Calculated properties

## bare Cu(111) versus amorphous SiO2 with 4.1 OH per nm², initial uptake of (diisopropylamino)silane after the inhibitor aniline (100 Pa; a full layer wherever it stays), precursor at 10 Pa
transition-state theory on rev-vdW-DF2//r²SCAN+rVV10 (no better than guessing on published processes) results
remark: this method missed its lab check on sticking probabilities; first steps on ideal surfaces, not a film's selectivity; one patch of a glass that a learned potential made; the reference surface relaxed to a lower form; the slab has a lower form; this approach missed its lab check on selectivity; uptake on Cu(111) is rough
decadic logarithm of the uptake rate ratio r(Cu(111))/r(SiO2) at 150 °C: 0.1
decadic logarithm of the uptake rate ratio r(Cu(111))/r(SiO2) at 250 °C: 1.0
decadic logarithm of the uptake rate ratio r(Cu(111))/r(SiO2) at 350 °C: 1.9